crystal	system	functional	remark	result
In solute at the Σ19 (116)/[1-10] symmetrical tilt grain boundary of bcc Mo	one solute atom per 0.61 nm²	DFT-PBEsol	only its sign in r2SCAN was checked against measurements	Rice-Wang change in work of separation per solute atom, solute left in its as-cleaved position (negative if embrittling) -0.93 eV
substitutional Nb on the Al site at the Σ3 (111)[1-10] symmetric tilt grain boundary of CsCl-type RhAl	one solute atom per 0.61 nm²	DFT-PBEsol	not checked against measurements; the fracture surfaces are metastable	ΔW_sep per solute atom (Rice-Wang), solute at the most stable site of either fracture surface, negative for embrittlement -1.04 eV
Nb impurity at the Σ5 (210)[001] symmetric tilt grain boundary in face-centered cubic Cu	one solute atom per 0.86 nm²	RPBE	only its sign in r2SCAN was checked against measurements	ΔW_sep per solute atom (Rice-Wang), solute at the most stable site of either fracture surface, negative for embrittlement 0.05 eV